At the PBEsol level, Ag_V (6-fold site) in V3B2 in P4/mbm, no. 127 (1 out of 18) shows a density of states within about 0.4 eV of the Fermi level of 0.453 states/eV per atom. According to r2SCAN, Cu substituting for Ag in MgTiAuAg in F-43m (1 in 8) has a density of states within about 0.4 eV of the Fermi level of 0.570 states/eV per atom. According to PBEsol, a neutral Co-on-Sn antisite (6-fold site) in Co3Sn2 in R-3m (30-atom cell) has a density of states within about 0.4 eV of the Fermi level of 1.297 states/eV per atom, a spin polarisation near the Fermi level of -43.24 %, a net spin moment of the cell of 12.62 μB and a largest spin moment on one atom of 1.900 μB. According to PBEsol, Na_Ir in IrSn2 in Fm-3m, no. 225 (1 out of 8) has a density of states within about 0.4 eV of the Fermi level of 0.386 states/eV per atom. At the r2SCAN+SOC level, Zn substituting for Ga (site 3 of 3) in ScRh6Ga5 in C2/m (1 in 15) shows a density of states within about 0.4 eV of the Fermi level of 0.300 states/eV per atom. According to HSE06, Ta4NbW11Ge4Si28 in I4mm, no. 107 has a density of states within about 0.4 eV of the Fermi level of 0.192 states/eV per atom. According to PBEsol, Sb_Ge (site 1 of 4) in Ni6PtGe4 in P3m1, no. 156 (1 out of 12) has a density of states within about 0.4 eV of the Fermi level of 0.501 states/eV per atom. At the HSE06 level, PdS in P63/mmc shows a density of states within about 0.4 eV of the Fermi level of 0.447 states/eV per atom. At the r2SCAN+rVV10 level, Cd_Sn in zeta-Cu10Sn3 in P63/m, no. 176 (1 out of 6) (remark: doubtful) shows a density of states within about 0.4 eV of the Fermi level of 0.212 states/eV per atom. At the r2SCAN+D3(BJ)-ATM+SOC level, La4AgZn3 in P4/mmm, no. 123 shows a density of states within about 0.4 eV of the Fermi level of 0.923 states/eV per atom. At the optPBE-vdW level, Ni3Pb in Pm-3m, no. 221 (remark: doubtful: the average over energy may be far from the value at the Fermi level itself, and can even change the other way) shows a density of states within about 0.4 eV of the Fermi level of 0.924 states/eV per atom. According to r2SCAN, V_Ga^{0} in Ba4SrGaAl5 in P-6m2, no. 187 (44-atom host supercell) has a density of states within about 0.4 eV of the Fermi level of 0.561 states/eV per atom.